Calculated properties

Tl2FBr (R-3m)
functional: GW (G0W0 from r2SCAN)
calculated band gap: 3.14 eV

RbAu3S2 (P-3m1)
functional: PBEsol+D3(BJ)
remark: doubtful: it relaxed to a cell whose proportions differ from the given one's by over 8%
hole mass (harmonic mean over directions): 0.308 m_e